{"compound": "HfSe2", "space_group": "R-3m", "system": "sheet, 4 layers", "method": "HSE12", "CBM depth below vacuum [eV]": 4.89}
{"compound": "IrAsTe", "space_group": "Pca21", "system": "(010) surface, 18.5 Å film", "method": "r²SCAN+D3(BJ)", "CBM depth below vacuum [eV]": 4.39}